Calculated properties

Calculations on GaAlP2 [P3m1] (+0.75% uniaxial strain along [11-20]) with DFT-PBE yield a volume of 20.9 Å³/atom.
With DFT-PBEsol, we obtain for SnGe2 [P3m1, No. 156] a volume of 26.7 Å³/atom.
With PET-OMat-S (machine-learned potential), we obtain for Sc2LuN3 [P-3m1, No. 164] a volume of 12.2 Å³/atom.
With DFT-PBE, we obtain for WLiCsO4 [F-43m, No. 216] a volume of 22.3 Å³/atom.